{"formula": "reaction [Al(C5H7O2)(H2O)4]²⁺ + C5H7O2⁻ ⇌ [Al(C5H7O2)2(H2O)2]⁺ + 2 H2O in aqueous solution", "case": "ligand, in any protonation state: acetylacetonate", "xc": "r2SCAN-D4/SMD//B3LYP-D4 with 12 explicit outer waters", "remark": "the same calculation in ωB97M-V/SMD missed its lab check; the method's mean absolute error on like measurements is 1.9 log units; a structure keeps a stray imaginary mode", "lg K for complex formation at 25 °C": 8.0}